Simulation summary

According to r2SCAN+rVV10, the reaction Zr* + 4 F* + H(Me2amd)(g) → Zr vacancy + ZrF3(Me2amd)(g) + HF(g) (Me2amd = N,N'-dimethylacetamidinate) at a top Zr atom (originally bonded to 6 F; already out on the surface, 6.4 Å from its lattice site) on ZrO2(-111) (monoclinic, fluorinated surface, 18.0 F/nm²) (1.33 nm² cell of a rebuilt version of the surface) (remark: this method missed its lab check on which materials etch; the surface has many rebuilt forms, and lower ones may exist; the surface is metastable, as it has a lower form) has an overall reaction energy per removed atom of 2.83 eV. At the RPBE//r2SCAN+rVV10 level, the reaction Ga* + 3 F* + 2 CH3OH(g) → Ga vacancy + GaF(OCH3)2(g) + 2 HF(g) at a top Ga atom (originally bonded to 6 F) on GaF3(01-12) at its sixfold site (2.01 nm² cell) (remark: r2SCAN+rVV10 missed its lab check on which materials etch) shows an overall reaction energy per removed atom of 2.63 eV. According to RPBE//r2SCAN+rVV10, the etch reaction 1/2 La2O3(s) + 3 HCl(g) + pyridine(g) → LaCl3(py)(g) + 1.5 H2O(g) (py = pyridine) of bulk solid La2O3 [P-3m1] (remark: only r2SCAN+rVV10 has a lab check's verdict) has an overall reaction energy per removed atom of -1.62 eV. At the rev-vdW-DF2//r2SCAN+rVV10 level, the etch reaction FeCl2(s) + 2 HI(g) → FeI2(g) + 2 HCl(g) of bulk FeCl2 [C2/m] (remark: only r2SCAN+rVV10 has a lab check's verdict) shows an overall reaction energy per removed atom of 1.69 eV.